Computed values

Zr2O (space group P-3m1), neutral O-site vacancy (V_O), supercell size: 27 atoms, chemical potential limit: O-rich | PBEsol | E_form 5.25 eV
NiAu (space group P4/nmm) | PBEsol | atomic volume 13.7 Å³ per atom
ScPd3Au3(0001) surface (space group R-3), slab thickness = 9.3 Å | PBEsol | calculated energy band gap 0.00 eV
Ba2SrSn2Sb4 (space group C2/m) | PET-OMat-S (machine-learned potential) | ΔE_f -0.65 eV per atom